First-principles data

With r2SCAN, we obtain for Fe₂Ni₈Ge(100) (C2/m, monoclinic) a surface energy per unit area of 2.13 J/m^2.
With r2SCAN, we obtain for SnSi₇(211) (P4̄3m, cubic) a surface energy per unit area of 1.34 J/m^2.
Calculations on LiSnBr₃(101̄1) (R3c, rhombohedral) with r2SCAN+rVV10 yield a surface energy per unit area of 0.24 J/m^2.
Calculations on the (010) surface of Cu2MgSiTe3S (Cm) with r2SCAN+rVV10 yield a surface energy per unit area of 0.63 J/m^2.
Calculations on Ni₂Be(102) (I4/mmm, tetragonal) with r2SCAN yield a surface energy per unit area of 2.55 J/m^2.
With r2SCAN+rVV10, we obtain for Na₂SbBr₅(111) (C2, monoclinic) a surface energy per unit area of 0.19 J/m^2.
Calculations on ZrPdSn(100) (F4̄3m, cubic) with r2SCAN yield a surface energy per unit area of 1.69 J/m^2.
With r2SCAN+U, we obtain for Y₁₆TaMo₁₅O₄₈(11̄0) (P1̄, triclinic) a surface energy per unit area of 1.51 J/m^2.